At the MACE-MPA-0 (machine-learned potential) level, orthorhombic MnFe2Co (Imma) shows a ΔE_f of 0.02 eV atom⁻¹. According to DFT (PBEsol), orthorhombic Ba2CuO3 (Immm) has a lattice parameter a of 3.784 Å, a unit cell dimension b of 4.097 Å, a unit-cell edge length c of 12.96 Å, a density ρ of 6.386 g/cc, an average distance from each atom to its closest neighbor of 2.186 Å and a minimum distance between any two atoms of 1.908 Å. At the DFT (PBEsol) level, orthorhombic Ir3Pt (Pmmn) shows a lattice parameter a of 2.728 Å, a unit cell dimension b of 3.849 Å, a unit-cell edge length c of 10.90 Å, a density ρ of 22.40 g/cc, an average distance from each atom to its closest neighbor of 2.690 Å and a minimum distance between any two atoms of 2.669 Å. At the DFT (PBEsol) level, orthorhombic PtPd3Ni2Si3 (Amm2) shows a lattice parameter a of 3.521 Å, a unit cell dimension b of 10.57 Å, a unit-cell edge length c of 6.276 Å, a density ρ of 10.18 g/cc, an average distance from each atom to its closest neighbor of 2.357 Å and a minimum distance between any two atoms of 2.302 Å. At the DFT (PBE) level, a neutral H interstitial in gray As (R-3m) (32-atom cell) shows a calculated E_LUMO − E_HOMO of 0.000 eV. At the DFT (PBEsol) level, a (0001) slab of quartz-type GeO2 (5.7 Å film) shows a surface formation energy of 1.73 J/m². At the PET-OMat-S (machine-learned potential) level, tetragonal HfTi5Cr2N8 (I4/mmm) (remark: not the ground state) shows a speed of sound (shear waves, polycrystal) of 4.476 km s⁻¹ and a Θ_D (elastic) of 693.6 K. At the DFT (PBEsol) level, monoclinic Na5Cl3Br2 (C2/m) shows a ΔE_f of -1.77 eV atom⁻¹.